First-principles data

* Nb2HfB4 (Immm): DFT (r2SCAN) cell volume per atom 11 A^3/atom
* Ca2TlNaF8 (Pmmm): DFT (r2SCAN) cell volume per atom 13 A^3/atom
* RuZrAs (Pnma): DFT (r2SCAN) cell volume per atom 16 A^3/atom
* W2AlRbO8 (P-3m1): DFT (r2SCAN) cell volume per atom 17 A^3/atom
* AlSrSi2 (P-3m1): DFT (r2SCAN) cell volume per atom 23 A^3/atom
* PtGeAs (P21/c): DFT (r2SCAN) cell volume per atom 18 A^3/atom
* IrRuBa2O6 (R-3m): DFT (r2SCAN) cell volume per atom 14 A^3/atom
* Fe2CrAs6 (P2/m): DFT (r2SCAN) cell volume per atom 16 A^3/atom